monoclinic Ta4ZrC5 [#12] by PET-MAD-S 1.6 (machine-learned potential) -> Voigt–Reuss–Hill shear modulus 148.4 GPa, isotropic Young's modulus in the Voigt–Reuss–Hill (VRH) scheme 371.4 GPa, Poisson's ratio νH in the Hill approximation 0.251, longitudinal wave speed cL in a polycrystal 5.936 km s⁻¹, transverse sound velocity vt of the polycrystalline aggregate 3.422 km s⁻¹, θD from elastic constants 501.7 K [experiment: Ta4ZrC5 (Fm-3m): shear modulus 178 GPa (298 K, about 91% dense), Young's modulus 406.4 GPa (298 K, about 91% dense), Poisson's ratio 0.212 (298 K, about 89% dense)]
orthorhombic ZnCd3Se2S2 [#25] by DFT (PBE) -> Voigt–Reuss–Hill shear modulus 18.60 GPa, isotropic Young's modulus in the Voigt–Reuss–Hill (VRH) scheme 49.80 GPa, formation energy referenced to the Pmm2 phases of Cd3ZnSe4 and Cd3ZnS4 8.507 meV per atom
orthorhombic NbTi2N3 [#47] by PET-OMat-S (machine-learned potential) -> Voigt–Reuss–Hill shear modulus 138.1 GPa, isotropic Young's modulus in the Voigt–Reuss–Hill (VRH) scheme 354.8 GPa, Poisson's ratio νH in the Hill approximation 0.284
orthorhombic InAl2ScN4 [#47] by MACE-MPA-0+D3(BJ) (machine-learned potential) -> Voigt–Reuss–Hill shear modulus 142.0 GPa, isotropic Young's modulus in the Voigt–Reuss–Hill (VRH) scheme 357.1 GPa, max. Γ phonon freq. (computed cell) 699.3 1/cm, Poisson's ratio νH in the Hill approximation 0.258, longitudinal wave speed cL in a polycrystal 8.960 km s⁻¹, transverse sound velocity vt of the polycrystalline aggregate 5.120 km s⁻¹